Computed values

C on O's site next to Ga on Si's site in α-quartz SiO2 (P3221) (charge 0, spin 1/2, about C1 symmetry, nucleus: O with 1 Si at 1.60 Å and 1 Ga at 1.77 Å, 3.08 Å from the atom with the most spin) was studied in r2SCAN on HSE06 geometries, where its quadrupole coupling eQVzz/h of ¹⁷O equals -4.38 MHz and its net spin on the atom (in its Voronoi cell) equals 0.009 electrons. A Ga atom (bonded to 4 O at 1.82 to 1.89 Å) (the 2nd highest in coupling of 3 such) in a-InGaZnO₄ obtained at a quenching rate of 270 K ps⁻¹ (undefected host, quenched structure no. 6) was studied in HSE06 on r2SCAN geometries (remark: such values missed their lab check; a learned potential made the glass), where its quadrupole coupling C_Q of ⁷¹Ga equals 19.3 MHz. a single gas-phase pair of neutral O and Si atoms (most stable electronic state found) was studied in scalar-relativistic r2SCAN, where its highest occupied orbital energy (0.35 Å apart) equals -5.48 eV, its highest occupied orbital energy (0.4 Å apart) equals -5.07 eV, its highest occupied orbital energy (0.45 Å apart) equals -4.75 eV, its highest occupied orbital energy (0.5 Å apart) equals -4.48 eV, its highest occupied orbital energy (0.6 Å apart) equals -4.05 eV and its highest occupied orbital energy (0.7 Å apart) equals -3.74 eV. Within B2GP-PLYP-D3(BJ)//ωB97X-D3(BJ), the gas-phase dissociative electron attachment e⁻ + α-terpinene → C7H9 (SMILES CC1=CC=[C]CC1) + iPr⁻ (parent molecule: 1-isopropyl-4-methyl-1,3-cyclohexadiene) (remark: not checked against measurements) is found to have a thermochemical threshold energy at 0 K of 4.60 eV. Within HSE06 (partly with r2SCAN force constants) + T-matrix and Boltzmann transport, Mo on Hf's site in monoclinic HfO2 (P21/c) (charge +2, no free-carrier scattering, averaged over directions) (remark: the same calculation in r2SCAN missed its lab check on dopants that give free carriers; the defect's scattering is probably a little low; the host's anharmonic force constants fit less well than usual) is found to have a threshold defect concentration (lowering the lattice thermal conductivity at 300 K by 10%) of 7.9e+19 cm⁻³. Within r2SCAN-D4//ωB97X-D3(BJ), e + TaOBr → Br + TaO+ + 2e (dissociative ionization, gas phase) (remark: not checked against measurements; a ground state's spin is unsure) is found to have a thermochemical threshold energy at 0 K of 11.81 eV. Within r2SCAN+rVV10, the reaction Hf(NMe2)4 → C8H23HfN4* + H* (by C-H scission; Hf(NMe2)4 = tetrakis(dimethylamido)hafnium) at a full inhibitor layer of butylphosphonic acid (bound by BuPO3H2 → PC4H10O3* + ½ H2; 5.7 per nm²), less one molecule per cell, on clean ruthenium (0001) surface (1.57 nm² of surface per supercell) (remark: not checked against measurements; from a constrained structure, not a true saddle; the reference layer relaxed to a lower form) is found to have a transition-state energy (relative to the separated reactants) of 3.39 eV, an activation barrier (from the adsorbed state) of 4.03 eV and a shift of the transition-state energy by the inhibitor (inhibited less uninhibited surface, each at its best site) of 6.96 eV. (311) cleavage of Ir (Fm-3m) (fracture between adjacent planes of atoms initially 1.16 Å apart) was studied in DFT (r2SCAN), where its density of broken bonds equals 57.2 per nm² and its longitudinal elastic stiffness along the plane's normal equals 689 GPa. Within LAK on r2SCAN geometries, a Ga atom (bonded to 4 O at 1.82 to 1.94 Å) in amorphous InGaZnO_x (In/Ga/Zn molar ratio 2/1/1) (undefected host, quenched structure no. 5) (remark: such values missed their lab check; a learned potential made the glass) is found to have a quadrupole coupling C_Q of ⁷¹Ga of -21.1 MHz. Within r2SCAN+rVV10, monoclinic (P21/c) ZrO2 with Ti on 6.25% of the cation sites (clamped to the polar phase's (001) plane at -2% biaxial strain, in its own lowest orientation, one quasi-random Zr30Ti2O64 cell) is found to have a monoclinic angle of 97.8 degrees, a volume per cation site of 33.72 Å³ and a mean in-plane stress (positive if tensile) of -8.9 GPa. Within LAK on r2SCAN geometries, an O atom (bonded to 4 In; 3.65 Å from the defect) at interstitial H (charge -1; as a hydroxyl; nearest metals Zn at 2.7 Å, In at 2.8 Å, In at 2.8 Å, In at 2.8 Å and Zn at 2.9 Å) in amorphous InGaZnO_x (In/Ga/Zn molar ratio 5/1/3) (remark: such values missed their lab check; a learned potential made the glass; it may ionize in a larger cell; metals trap two of the electrons, and in HSE06 such forms are almost never as stable as charge +1; includes a lasting rearrangement of the glass) is found to have a quadrupole coupling C_Q of ¹⁷O of 1.97 MHz. The crystal surface cut parallel to the (4 4 -1) plane of Ru-Al compound RuAl (Pm-3m) (unreconstructed stepped surface with (110) terraces, edge termination ranked second in stability by PBEsol at midpoint chemical potentials, minimum coordination number 7 (on Ru), Al-deficient by 0.5 atoms per period vs. bulk and terraces) was studied in LDA on rescaled PBEsol geometries (remark: not checked against measurements), where its work function equals 5.00 eV. A surface N atom (bonded to 2 H, and to O of the adsorbate; donating an H bond to N; 0.5 Å above the adsorbate-free surface's top heavy atom) beside reacted atomic O (turned into H2NO (with NH2 from the slab, on Si)) on β-Si₃N₄(10-10) (4.5 NH₂/nm², 4.5 NH/nm²) (at a coverage of 0.76/nm²) was studied in r2SCAN on r2SCAN+rVV10 geometries (remark: other products may be lower), where its Bader charge of N (ground state) equals -0.63 e. interstitial H near the interface of SiO2 on Si0.5Ge0.5(001) strained to Si (5.6 Å into the amorphous SiO2 from interface 1, bonded to 1 O at charge +1, bonded to 1 Si at charge -1) was studied in hybrid DFT (HSE06) (remark: one site in one model; shallow levels aren't counted; its depth differs with its charge), where its stable charge with the Fermi level at the VBM of Si0.5Ge0.5 equals 1 e and its stable charge with the Fermi level at the CBM of Si0.5Ge0.5 equals -1 e. Within HISS, manganese substituting for gallium in monoclinic Ga₂O₃ (Ga site type: 6 × O at mean 2.00 Å, spin polarization 4 μB at q = 0 and 5 μB at q = -1) (remark: the host also self-traps holes; from an extrapolated curve; such barriers missed their lab check, and real ones can be far lower) is found to have a classical capture barrier from the configuration-coordinate curves (hole capture at charge -1) of 0.85 eV. NiAl(110)/SiO₂(0001) coincidence interface (α-quartz, O-terminated), Al on Ni site (substituting on the most compressed Ni site, one antisite atom per 1.74 nm², matched at 15:8 surface cells, rotated by 30°, SiO2 strained by 2.9% and 0.8%) was studied in DFT (r2SCAN) (remark: not checked against measurements; an idealized interface, with no sites tried inside the SiO2; the partner has distorted), where its segregation energy from a substitutional site in bulk NiAl (negative if bound) equals -0.80 eV. Bis(ethylcyclopentadienyl)ruthenium adsorbed on a full inhibitor layer of butylphosphonic acid (bound by BuPO3H2 → PC4H10O3* + ½ H2; 5.4 per nm²), less one molecule per cell, on clean tungsten (110) surface (1.48 nm² of surface per supercell) was studied in r2SCAN+rVV10 (remark: not checked against measurements; the reference layer relaxed to a lower form), where its molecular adsorption energy (negative if bound) equals -0.57 eV. an unsupported 5-cation-layer slab model of the brookite TiO₂ (210) surface (pristine surface, indexed using lattice parameters 9.2, 5.4 and 5.1 Å) was studied in r2SCAN+rVV10 (remark: not checked against measurements), where its mean bond length of O bound to 2 cations (at the surface) equals 1.83 Å, its mean Bader charge of O bound to 2 cations (at the surface) equals -1.03 e, its mean bond length of O bound to 3 cations (at the surface) equals 1.95 Å and its mean Bader charge of O bound to 3 cations (at the surface) equals -1.19 e. Within r2SCAN+rVV10, Si(nPr)(OMe)3 adsorbed on Si(100)-(2×1), with one OH and one H on each dimer, and every OH on the same side of the row (molecular adsorption, coverage 0.42 nm⁻²) is found to have a net Bader charge on the adsorbate of 0.04 e and a vacuum level shift on adsorption of -0.21 eV. The complex formed by phosphorus substituting for selenium and hydrogen in an interstitial position in 2H-WSe₂ (2H polytype, at the measured lattice, charge 0, atom: Se with 3 W at 2.52 to 2.53 Å, 4.5 Å from the defect) was studied in PBEsol ΔSCF on r2SCAN geometries (remark: such values missed their lab check, which had only other elements), where its core-level Se 3d binding-energy shift (relative to the perfect crystal) equals -0.04 eV. Within r2SCAN+rVV10, the removal of one surface atom as H2O(g) on initially bare α-Al2O3(0001), after adsorbing 5.1 HCl per nm² (1.37 nm² cell) (remark: not checked against measurements; an upper bound) is found to have a removal energy (at the easiest site found, with any ligands taken from the surface) of 2.70 eV. Within hybrid DFT (HSE06), interstitial H near the interface of amorphous Al2O3 on β-Ga2O3(-201) (0.0 Å into the β-Ga2O3 from interface 2, bonded to 1 O at charge +1, bonded to 1 Ga at charge -1) (remark: one site in one model; the H stays a proton, with its electrons on the stack's own atoms) is found to have a net spin moment (charge state 0) of 1 μB, a length of the H atom's shortest bond, to O (charge state 0) of 0.975 Å, an intrinsic atomic orbital (IAO) charge of the H atom (charge state 0) of 0.40 e and a largest Hirshfeld spin of one atom, on Ga (charge state 0) of 0.45 μB. H atom transfer from adsorbed SiHI to the Si-terminated CoSi₂(111) surface, leaving SiI* was studied in r2SCAN+rVV10//rev-vdW-DF2 (remark: not checked against measurements), where its reaction energy (each species adsorbed separately) equals -0.40 eV. [Ti(C₅H₈NO₂)(OH)₃(H₂O)] in water (distorted octahedral, singlet, ligand bound by 1 amine N and 1 carboxyl O; ligand, in any protonation state: L-prolinate) was studied in B3LYP-D4/C-PCM with no outer waters, where its bond length from Ti to the ligand's carboxyl O equals 2.018 Å, its bond length from Ti to the ligand's amine N equals 2.252 Å, its shortest bond length from Ti to hydroxide equals 1.835 Å, its longest bond length from Ti to hydroxide equals 1.855 Å and its bond length from Ti to water equals 2.306 Å. Within RPBE//rev-vdW-DF2, the surface reaction Ti(HF)(NH)F₂_ads → Ti(NH)F₂_ads + HF_ads at the N/Ti-terminated (100) surface of TiN (remark: freeing the products takes more than this barrier; no saddle, as the path falls straight to the products; a reactant or product has no intact minimum; the top lies below the separated reactants or products) is found to have an energy of the proposed path's top above the adsorbed reactant of -0.19 eV. Mo(CO)₆ on O-precovered Mo(110) (9.1 O/nm²) (slab area 1.75 × 10⁻¹⁴ cm² per cell) was studied in RPBE//rev-vdW-DF2 (remark: the same calculation in rev-vdW-DF2 missed its lab check on clean surfaces), where its adsorption energy (negative if bound) equals -0.57 eV and its change in adsorption energy from the clean surface (positive if weaker) equals 1.48 eV. Al (Fm-3m) (under uniaxial strain perpendicular to (110), in-plane lattice parameters fixed) was studied in DFT (r2SCAN), where its distance between the Al-Al neighbours that the load stretches most (at 15% tensile strain) equals 3.243 Å. a single gas-phase pair of neutral Mo and Hf atoms (lowest state found, head-on (180° c.m. scattering), c.m. energies) was studied in scalar-relativistic CCSD(T) (remark: not checked against measurements; lacks spin-orbit coupling, which matters here), where its distance of closest approach (at 10 eV) equals 1.546 Å and its distance of closest approach (at 30 eV) equals 1.371 Å. gaseous ZrHF⁻ (doublet, anion of: fluorohydridozirconium) was studied in ωB97M-V//ωB97X-D3(BJ), where its electronic energy of the quartet relative to the doublet equals 0.30 eV. Within CCSD(T)//ωB97X-D3(BJ), the gas-phase dissociative ionization e⁻ + EtOH → OEt + H⁺ + 2 e⁻ (parent molecule: ethanol) (remark: a structure keeps a stray imaginary mode) is found to have a thermochemical threshold energy at 0 K of 18.03 eV. Within ωB97M-V//ωB97X-D3(BJ), the gas-phase dissociative ionization e⁻ + Mg(OH)(OEt) → Mg(OEt)⁺ + OH + 2 e⁻ (remark: not checked against measurements) is found to have a thermochemical threshold energy at 0 K of 11.87 eV. Within LDA on r2SCAN+rVV10 geometries, a shorted capacitor of tetragonal (P4mm) PbTiO3 (001) between Pt(001) electrodes (17 cation planes thick, ending in PbO, fcc Pt strained to fit the film, abrupt single-domain model, with Ca in place of all the outermost cations at its top interface, polarized away from the top interface) (remark: not checked against measurements) is found to have a shift of the top interface's electron barrier from the stoichiometric interface's of 0.15 eV.